First-principles data

pristine TiN(100), tricarbonyl(trimethylenemethane)ruthenium adsorbed on a full inhibitor layer of butylamine (bound by BuNH2 → C4H10N* + ½ H2; 5.6 per nm²), slab cell with a surface area of 1.78 nm² | r2SCAN+rVV10 (remark: its electronic state is in doubt) | closest approach of the molecule's O to any inhibitor H atom: 2.54 Å | elevation of the precursor's Ru above the highest non-hydrogen atom of the undisturbed layer: 3.9 Å | net molecular charge in the adsorbed state (Bader partitioning): -0.01 e
Ru(0001) (clean surface), methoxo(methyl)bis(methylcyclopentadienyl)hafnium adsorbed on a full inhibitor layer of ethanol (bound by EtOH → C2H5O* + ½ H2; 5.7 per nm²), slab cell with a surface area of 1.57 nm² | r2SCAN+rVV10 | closest approach of the molecule's O to any inhibitor H atom: 2.46 Å | elevation of the precursor's Hf above the highest non-hydrogen atom of the undisturbed layer: 3.3 Å | net molecular charge in the adsorbed state (Bader partitioning): 0.00 e